DFT results

At the r2SCAN level, Co2IrCu3Al3 (Fmm2) shows an average distance between Ir and its 8 nearest neighbours of 2.533 angstrom.
At the r2SCAN level, v(Rb)⁰ in Rb2TiBr6 (Fm-3m) (36-atom supercell) shows a mean radial displacement of the defect's first coordination shell (positive outward) of 0.021 angstrom and a displacement d_max of the most displaced host atom of 0.052 angstrom.
According to r2SCAN, Ba3SrN2FBr (Pm) (remark: doubtful) has a harmonic average of the effective mass of holes over crystal directions of 4.030 m_e.
At the PET-MAD-S 1.6+D3(BJ) (machine-learned potential) level, a neutral Se vacancy (site 1 of 3) in SrAg2SiSSe3 (P1) (32-atom cell, from the pure elements) shows an E_f of 2.30 eV.